DFT results

crystal & symmetry & case & functional & remark & result \\
\hline
clean In₀.₅Ga₀.₅As(110) & - & C atom (bonded to 3 H and N; one of 4 alike) of intact adsorbed SiMe2(NMe2)2, 0.69 nm⁻² coverage & r²SCAN+rVV10 & the alloy is an ordered stand-in & distance from C to its nearest bonded H neighbour 1.09 Å; largest bond length d(C–H) 1.10 Å; C–N bond length 1.45 Å; perpendicular height above the outermost heavy atom of the adsorbate-free substrate 3.5 Å \\
decomposition of surface-bound Rh(CH₂CHCH₂)(CO)₂ to surface-bound Rh(CH₂CHCH)(CO)₂ and hydrogen adatom on Rh(100) & - & - & rev-vdW-DF2 & this method puts whole depositions too far uphill & energy change of the surface reaction, each species adsorbed on its own -0.23 eV \\
orthorhombic antimony(III) selenide & - & Be dopant on a Sb site, 4c Wyckoff site, 6 Se neighbors, mean distance 2.95 Å & HSE & - & Be–Se nearest-neighbour bond length for charge +1 2.20 Å; off-center displacement of Be (charge state +1) 0.80 Å; Be–Se nearest-neighbour bond length for charge -1 2.14 Å; off-center displacement of Be (charge state -1) 1.19 Å \\
HfO₂(1̄11) (monoclinic, fluorinated surface, 18.3 F/nm²) & - & etch step HCl(g) → Cl (on 1 Hf) + H (on 1 O), with the surface's Hf-F and Hf-F formed, and O-Hf and Hf-F parted (HCl splitting its H-Cl bond, starting over Hf and O), 1.31 nm² surface cell & HSE06-D3(BJ)//r²SCAN+rVV10 & not checked against measurements; the surface is metastable, as it has a lower form & binding energy of the reactant on the surface before reaction (negative if bound) -0.42 eV; ΔE_rxn (separated reactants → product) 0.60 eV \\
V_Si near the interface of coherently strained Si on Si₀.₇₅Ge₀.₂₅(001) & - & d = 2.0 Å into Si from interface 1, 4 bonded Si neighbours & HSE & one site in one model; one charge is only metastable; a nearby site is lower; a lower state of another sort isn't counted; this method missed its lab check & defect level above the Si₀.₇₅Ge₀.₂₅ VBM for a change of charge from +1 to 0 with atoms frozen in the initial-state geometry 0.08 eV; E_relax after vertical transition (+1 → 0) 0.15 eV; 1D configuration coordinate offset ΔQ, charge states +1/0 5.6 amu^½ Å \\
wurtzite aluminium nitride & P6₃mc & Mg dopant on an Al site adjacent to a Zr dopant on an Al site, charge -1, spin 1/2, about Cs symmetry, nucleus: Al with 4 N at 1.84 to 1.90 Å, 3.25 Å from the atom with the most spin, mean of 2 alike & r²SCAN on HSE06 geometries & the isotropic part lacks core polarization & isotropic hyperfine parameter a for ²⁷Al 16.1 MHz; ²⁷Al anisotropic hyperfine constant b (A∥ = a + 2b) 1.27 MHz \\
a-InZnO (In:Zn = 5:1) & - & Zn atom (bonded to 4 O; 2.70 Å from the defect) at interstitial H (charge +1; as a hydroxyl; nearest metals In at 2.7 Å, Zn at 2.7 Å, In at 2.8 Å, In at 2.9 Å and In at 3.2 Å) & r²SCAN & such values missed their lab check; a learned potential made the glass; includes a lasting rearrangement of the glass & C_Q (e²qQ/h) of ⁶⁷Zn 37.5 MHz; η (EFG) 0.50 \\
Al(CH₃CH(CH₂)CH₃)2Cl* decomposition to Al(CH₃CH(CH₂)CH₃)Cl* and CH₃CH(CH₂)CH₃* on the Al-terminated (100) surface of NiAl & - & - & harmonic transition-state theory on RPBE//rev-vdW-DF2 & - & base-10 logarithm of the forward reaction rate constant in s⁻¹ at 200 °C 9.2; base-10 logarithm of the forward reaction rate constant in s⁻¹ at 300 °C 9.8; base-10 logarithm of the forward reaction rate constant in s⁻¹ at 400 °C 10.2; log10 of the reverse rate coefficient in s⁻¹ per surface site at 300 °C, for unit coverages of the reacting species 2.8; log10 of the probability of reaction per surface impingement from the gas at 300 °C -2.4 \\
amorphous Ga-Zn oxide (Ga:Zn = 2:1) & - & Ga atom (bonded to 5 O at 1.82 to 2.22 Å), defect-free, quenched sample 3 & LAK on r²SCAN geometries & such values missed their lab check; a learned potential made the glass & nuclear quadrupole coupling constant C_Q of ⁷¹Ga -19.1 MHz \\
COH adsorbed on the ZrAl₃(110) surface, D0₂₃ structure, Al-terminated & - & - & r²SCAN+rVV10//rev-vdW-DF2 & the same calculation in rev-vdW-DF2 missed its lab check & formation energy (gas-phase references: CH₄, H₂O, H₂) 2.59 eV \\
RuCl₂(CO)₃* → RuCl₂(CO)₂* + CO* on Ru(0001) precovered with 13.8 Al atoms/nm² & - & surface cell area 1.02 nm² & rev-vdW-DF2 & this method missed its lab check on clean surfaces' barriers; an adsorbed state may be short-lived; it may split as it lands; the surface itself rearranges; only an estimate, as no saddle converged & E_TS − E_IS, with the adsorbed reactant as initial state 1.23 eV \\
Be-doped AlAs (F-43m, 6.8×10²⁰ cm⁻³, 3.12% of Al sites substituted) & - & periodic dopants in charge state q = 0, undoped lattice parameters from r2SCAN, w/o SOC & TASK on r²SCAN geometries & the same calculation in HSE06 missed its lab check & optical effective mass of the undoped host at the same hole concentration in the rigid-band approximation 0.554 m_e; unscreened intraband plasma energy ħω_p of the dopant-free host with the Fermi level rigidly shifted to the same hole density 1.30 eV \\
borosilicate glass with four B to 15 Si (modelled as Si30B8O72) & - & one H2O molecule, at one cell's lowest site, centred 2.08 Å from the nearest atom of the undisturbed glass, closest contact O to B 1.71 Å & rev-vdW-DF2 on r²SCAN+rVV10 geometries & not checked against measurements; the glass is a bond-switching model & E_sol (vs. free gas, < 0 if bound) -0.48 eV \\
amorphous SiO₂ with a surface OH concentration of 4.1 × 10¹⁴ cm⁻² & - & etch step (*O)2SiCl2 + Cl2(g) → (*O)SiCl3 + *OCl (Cl2 breaking the Si-O back bond; once the site has reacted with 1 HCl), Si site with initial bond lengths Si-O 1.60, 1.61 Å and Si-Cl 2.03, 2.04 Å, breaking the 1.61 Å bond, 1.45 nm² cell & RPBE//r²SCAN+rVV10 & not checked against measurements; one patch of a glass that a learned potential made; one site of one small amorphous model; the surface is metastable, as it has a lower form & initial-state adsorption energy E_ad (negative for binding) 0.12 eV; ΔE (separated reactants → product) 1.29 eV \\
tetragonal rutile stannic oxide & - & Al dopant on a Sn site adjacent to a Ga dopant on a Sn site, lowest-energy configuration for each charge state & DD-r²SCAN & the pair may not be bound; not checked against measurements & minimum principal component of the elastic dipole tensor, charge state -2, Fermi level at the valence band maximum (positive for expansion) -21.9 eV; median eigenvalue of P_ij for q = -2 and E_F = E_v (positive = lattice expansion) -13.5 eV; elastic dipole tensor, max. principal value (q = -2, E_F at VBM, > 0 for expansion) -12.9 eV \\
Ta2N & P-3m1 & free-standing 0.7 nm thick (01-11) film, 9 atomic layers, both faces Ta-terminated and cut 0.18 Å above the next N layer, 300 K, current along [2-1-10] & RPBE on rescaled r²SCAN geometries & not checked against measurements & ballistic Landauer conductance per width 4.39 G₀/nm; Sharvin conductance per unit area 0.480 ×10¹⁵ S/m²; (G_bal/A)/(G_bal/A)_bulk 0.707; bulk-normalized conductivity (CRTA, same τ as bulk) 0.493 \\
C diffusion along the coincidence interface of Cu(001) with TiN(001) & - & 13:9 coincidence cell, rotation angle 33.7°, TiN strained by 1.5% and 1.5% & GGA-PBEsol & the same calculation in r2SCAN missed its lab check; an idealized interface & ΔE_sub of C relative to the most stable C state there 0.00 eV; relative stability of the C interstitial (energy above the lowest-energy C state there) 0.02 eV \\
orthorhombic Hf₀.₅Zr₀.₅O₂(100) slab supported on non-crystalline SiO₂ & - & O vacancy with 2 Al in place of Hf and Zr beside it (charge -2; 1.0 Å into the orthorhombic Hf0.5Zr0.5O2 from the interface; nearest its centre are O at 1.9 Å, Si at 1.9 Å and Al at 2.0 Å) in a stack & PBEsol on HSE06 geometries & atoms' shifts narrowly missed their lab check; one small model of the interface; the alloy is an ordered stand-in & defect-induced initial-state ΔE_B(Zr 3d) for one atom at a distance of 5.2 Å from the defect center -0.68 eV \\
second activated complex formed as water breaks the Si–O bond of Si(OH)F₂-OSiH₃ (a cluster mimicking SiO₂) in an aqueous medium & - & 2 further explicit waters, in pure water, associative path; at this point: H transfer & ωB97M-V/SMD//B3LYP-D4 & - & Wiberg bond order between the central Si and the leaving O 0.45; IAO charge on the central Si atom 1.97 e; leaving O atom charge (IAO) -0.92 e \\
Sn diffusion along the Cu(111)/Ti(0001) coincidence interface & - & 4:3 lattice match, 30° rotation, strains of -0.6% and -0.6% in Ti & RPBE & the same calculation in r2SCAN missed its lab check; an idealized interface & ΔE_sub of Sn relative to the most stable Sn state there 0.00 eV; relative energy of the substitutional Sn–vacancy pair on Cu sites, referenced to the most stable Sn state there 0.30 eV \\
a-InGaZnO (In:Ga:Zn = 10:1:1) & - & O atom (bonded to 4 In at 2.09 to 2.30 Å) (the lower in coupling of 2 such), defect-free, melt-quenched sample 6 & LAK on r²SCAN geometries & such values missed their lab check; a learned potential made the glass & NQCC C_Q for ¹⁷O 1.76 MHz \\
bare Cu(111) & - & Cl atom (bonded to P; one of 3 alike) of intact adsorbed POCl3, coverage 1.14 per nm² & PBEsol ΔSCF on r²SCAN+rVV10 geometries & not checked against measurements; at best metastable, as a reacted form is lower & Cl 2p3/2 binding energy shift relative to Cl bonded to P in gas-phase POCl₃ (work function of the adsorbate-free surface added) -1.91 eV \\
HfZrO4 & Pc & N on O's site next to W on Hf's site, polar orthorhombic phase, Hf and Zr in alternate (001) planes, charge 0, spin 1/2, on the O site with 2 Hf and 1 Zr at a mean 2.11 Å, about C1 symmetry, nucleus: O with 1 W at 2.09 Å, 2 Zr at 2.14 to 2.28 Å and 1 Hf at 2.38 Å, 2.09 Å from the atom with the most spin & HSE & - & smallest-magnitude principal value of the ¹⁷O hyperfine tensor 2.15 MHz; principal component of A(¹⁷O) with the second-largest magnitude 3.71 MHz; largest-magnitude principal value of the ¹⁷O hyperfine tensor -9.63 MHz; core contribution to the ¹⁷O Fermi contact term 1.58 MHz \\
antimony tritelluride & - & Te recoil, tetradymite structure, recoil atom with 6 Sb bonds, 140-atom supercell at 0 K, r2SCAN+rVV10 equilibrium lattice, kicked along [0.09 0.91 -1 -0.23], 41° off the nearest bond, line of flight 0.9 Å from the Te atom 4.3 Å ahead, one trajectory, recoil energy 17.2 eV & r²SCAN & not checked against measurements & stored energy of the relaxed damage 3.42 eV \\